Computed values

r2SCAN gives the 119Sn nuclear gamma resonance (NGR) spectrum of 312 MAX phase Ti3SnC2 a Sn IS vs. CaSnO3 or SnO2 of 2.04 mm/s, a Sn quadrupole splitting of 2.42 mm/s, an EFG Vzz (Sn) of -29.1 ×10²¹ V/m² and a (Vxx − Vyy)/Vzz at the Sn site of 0.00.
r2SCAN predicts that the 119Sn nuclear gamma resonance (NGR) spectrum of Fe4SnP12 (Im-3) has a Sn IS vs. CaSnO3 or SnO2 of 3.48 mm/s and a Sn quadrupole splitting of 0.00 mm/s.